DFT results

| Formula | Symmetry | Case | Theory | Remark | Result |
|---|---|---|---|---|---|
| Y2ScAlO6 (yttrium scandium aluminum oxide) | R-3, No. 148 | (11-20) face, 5.5 Å thick | HSE03 | - | calculated E_g^dir 4.839 eV |
| Sn5Ge7 (tin germanide) | P3, No. 143 | point defect Mn_Sn (next to 1 Ge and 3 Sn), 1 out of 15 | DFT-r2SCAN | - | unit-cell edge length a 7.322 Å; unit-cell parameter c 7.093 Å; doped-site bond distance d_avg, averaged over the 4 nearest neighbours 2.619 Å; ΔV/V (per-atom volumes) -1.133 % |
| TiMn2O6 (titanium manganese oxide) | P-31m, No. 162 | (10-10) face, 12.4 Å thick | PBEsol+U | not the ground state; doubtful: it includes the strain energy of another functional's geometry | surface energy γ 2.25 J/m^2 |
| A15 V3Sb | - | point defect As_Sb, 1 out of 8 | optB88-vdW | doubtful: it includes the strain energy of another functional's geometry | substitutional energy -1.10 eV |
| Mg4In5Ga | - | (001) film, about 14 Å thick (on the ordered crystal's own axes), with Hg for the outermost In | DFT-r2SCAN | doubtful | density of states within about 0.2 eV of the Fermi energy 0.378 states/eV per atom |
| RuIr3S8 (ruthenium iridium sulfide) | R-3, No. 148 | - | MACE-MPA-0 (machine-learned potential) | - | S-wave velocity of the polycrystalline material 3.888 km/s; θ_D from the mean sound velocity 515.0 K |
| MgY3Sc3Se8 (magnesium yttrium scandium selenide) | R-3m, No. 166 | - | TM | - | density of states within about 0.4 eV of the Fermi energy 0.315 states/eV per atom |
| Ga12Sn3Sb6TeS2 | Fmm2 | - | DFT-r2SCAN | - | polycrystalline shear modulus in the Voigt-Reuss-Hill approximation 30.03 GPa; aggregate Young's modulus Y (VRH) 74.84 GPa; max. Γ phonon freq. (computed cell) 254.7 cm⁻¹; E_mix (ref. Ga4SnSb2Te and Ga4SnSb2S, both Fmm2) -4.867 meV/atom; Poisson's ratio (Voigt–Reuss–Hill average) 0.246; polycrystalline longitudinal elastic wave velocity v_l 4.117 km/s |
| ordered In0.5Ga0.5AlO3 | C2/c, No. 15 | (001) face, 10.4 Å thick | TM | - | ionization potential (IP) 6.88 eV |
| Cd5ZnSe3Te3 | P3m1, No. 156 | point defect Sb_Te (site 2 of 3), 1 out of 9 | DFT (LDA) | doubtful: it includes the strain energy of another functional's geometry | substitutional energy 1.57 eV |
| niobium disulfide | P-6m2, No. 187 | point defect P_S (site 3 of 4), 1 out of 24 | MACE-MPA-0 (machine-learned potential) | doubtful: it includes the strain energy of another functional's geometry | substitutional energy 2.27 eV |
| Ca-Pt-Au compound Ca2PtAu | P21/m, No. 11 | (110) face, 10.2 Å thick | DFT-HSE06 | doubtful: it includes the strain energy of another functional's geometry | surface energy γ 0.97 J/m^2 |